Calculated properties

Formula & Case & Method & Remark & Result \\
\hline
a free-standing (101) film of 7 cation layers cut from non-polar orthorhombic (Pbcn) Hf0.5Zr0.5O2 & indexed on a 4.9 × 5.7 × 5.2 Å cell, Hf and Zr in alternate planes, bare & one-shot HSE06 on r²SCAN+rVV10 orbitals and geometries & not checked against measurements; the k-mesh can miss a band edge & bulk-referenced electron affinity (average of the two surfaces) 1.49 eV \\
a free-standing (011) film of 8 cation layers cut from polar orthorhombic (Pca21) ZrO2 & polar axis c, 1×2 cell, with 1 × (F⁻ added on the positive face and O replaced by F on the negative face) per 76 Å² cell & r²SCAN+rVV10 & not checked against measurements; it may have no barrier to the lower form; only metastable; the k-mesh can miss a band edge & electron affinity E_vac − EC (bulk EC, surface with positive bound polarization charge) 3.22 eV; Eea relative to the bulk conduction-band edge (negatively polarised face) 3.03 eV \\
free-standing (110) slab of tetragonal (P42/nmc) HfO2 with 12 cation layers & indexed on a 3.6 × 3.6 × 5.2 Å cell, bare & one-shot HSE06 on r²SCAN+rVV10 orbitals and geometries & not checked against measurements; it may have no barrier to the lower form; only metastable; the k-mesh can miss a band edge & bulk-referenced electron affinity (average of the two surfaces) 2.60 eV \\